Simulation summary

a-InGaZnO4 (cooling rate 3 K/ps), Ga atom (neighbours O at 1.89, 1.90, 1.96 and 2.30 Å; nearest metal Zn at 2.78 Å; 1.51 Å from the defect) with the most spin in its sphere at an O vacancy (charge +1; the missing O was bonded to 1 Ga and 2 Zn; nearest metals Ga at 1.5 Å, Zn at 2.0 Å, Zn at 2.0 Å, Ga at 2.9 Å and Ga at 3.0 Å) / LAK on r2SCAN geometries (remark: a learned potential made the glass; this form is never the stable one in HSE06) / net s spin on the atom (in its PAW sphere): 0.104 electrons / net p spin on the atom (in its PAW sphere): 0.097 electrons / net d spin on the atom (in its PAW sphere): 0.006 electrons